CuAu-I ordered In₀.₅Ga₀.₅As, Zn–Si complex (Zn_Ga–Si_In), In and Ga in alternate (001) planes (the real alloy is mostly random), charge 0, C1 symmetry by HSE06 at r2SCAN's lattice -> mean Si–As distance over 4 neighbors of the defect Si atom in a 64-site cell with one k-point 2.413 angstrom
GaAs (gallium arsenide), vacancy–Si complex (V_Ga–Si_Ga), charge 0, Cs symmetry by RPBE at r2SCAN's lattice (remark: the ground state's spin is unsure) -> mean Si–As distance over 4 neighbors of the defect Si atom in a 64-site cell with one k-point 2.401 angstrom